DFT results

| crystal | system | functional | remark | result |
|---|---|---|---|---|
| β-Si3N4(0001) with 6.0 NH2 and 6.0 NH per nm² | surface N atom (bonded to H and Si, and to Si of the adsorbate; donating an H bond to N; level with the adsorbate-free surface's top heavy atom) beside the adsorbed product of the step N-SiHCl2* + NH3 → N-SiHCl(NH2)* + HCl (earlier: SiHCl3 binds at N-H and loses Cl as HCl), coverage 0.67 per nm² | PBEsol ΔSCF on r2SCAN+rVV10 geometries | its lab check passed, but had no case like this; the product may have lower forms | N 1s XPS binding energy referred to the vacuum level of the surface before adsorption and calibrated to a single measured peak 401.61 eV; N 1s relative binding energy (substrate line set to zero) 1.06 eV |
| amorphous SiO2 with 4.1 OH groups/nm² | N atom (in C11H24N3Zr; bonded to 2 C and Zr; N-C 1.44 Å, N-Zr 2.08 Å) of reacted ZrCp(NMe2)3 (turned into C11H24N3Zr (with H from the slab, on O)), coverage 0.69 per nm² | r2SCAN ΔSCF on r2SCAN+rVV10 geometries | its lab check passed, but had no case like this; one small patch, and a learned potential made the glass; the surface is metastable, as it has a lower form; other products may be lower | N 1s XPS binding energy referred to the vacuum level of the surface before adsorption and calibrated to a single measured peak 402.33 eV |